Computed values

| compound | method | remark | result |
|---|---|---|---|
| film of ZnTe(111)A on Bi$_{2}$Te$_{2}$Se(0001), fit 2 | r²SCAN+rVV10 | - | work of separation 0.352 J/m²; shortest distance across 2.98 Å; interface dipole 0.362 eV |
| film of Ca(100) on Ca$_{4}$As$_{2}$O(001) | r²SCAN+rVV10 | - | shortest distance across 3.03 Å; interface dipole 0.769 eV |
| Ba$_{3}$P$_{2}$O$_{8}$(0001) covered by YPd$_{3}$(111) | r²SCAN+rVV10 with HSE06 band edges | this method failed a lab check: a barrier's change between two metals on one substrate | electron barrier 3.07 eV; hole barrier 3.99 eV |
| film of ScNi$_{2}$(100) on Ni$_{2}$Ge(001) | r²SCAN+rVV10 | - | work of separation 4.11 J/m²; shortest distance across 2.35 Å; contact potential -1.40 eV |
| R-3 SbI3(0001) on P63/mmc MoTe2(0001), fit 2 | r²SCAN+rVV10 with HSE06 band edges | - | valence offset (film less substrate) -1.12 eV; conduction offset (film less substrate) -0.136 eV |
| InBO$_{3}$(10$\bar{1}$1) covered by Re(0001) | r²SCAN+rVV10 with HSE06 band edges | this method failed a lab check: a barrier's change between two metals on one substrate | electron barrier 1.30 eV; hole barrier 3.46 eV |
| film of Ni$_{2}$In$_{3}$(01$\bar{1}$1) on Ca$_{4}$Bi$_{2}$O(001) | r²SCAN+rVV10 | - | shortest distance across 2.81 Å; interface dipole 0.808 eV |
| monolayer ZrS$_{3}$ stacked on monolayer GaGeTe | r²SCAN+rVV10 with HSE06 band edges | this method failed a lab check: barrier for holes | hole barrier from the lower sheet into the upper 1.20 eV |
| R-3c LaAlO3(11-20) on F-43m BeSe(110) | r²SCAN+rVV10 | - | work of separation 1.66 J/m²; shortest distance across 1.57 Å; interface dipole -2.06 eV |
| film of Ni$_{3}$P(101) on ScAlO$_{3}$(110) | r²SCAN+rVV10 | this method failed a lab check: work of separation | work of separation 1.16 J/m² |
| film of Cu$_{2}$CdSnTe$_{4}$(101) on CuBS$_{2}$(110) | r²SCAN+rVV10 | - | work of separation 0.349 J/m²; shortest distance across 2.36 Å; interface dipole -0.0706 eV |
| Al$_{0.3125}$Ga$_{0.6875}$As$_{0.8125}$Sb$_{0.1875}$/GaAs$_{1-x}$Sb$_{x}$ (x = 0.5625) heterojunction on a (001) InP substrate | HSE06 with spin–orbit coupling | - | electron barrier from the first layer into the second -0.0443 eV; hole barrier from the first layer into the second -0.338 eV; calculated first layer's gap 1.07 eV; calculated second layer's gap 0.693 eV |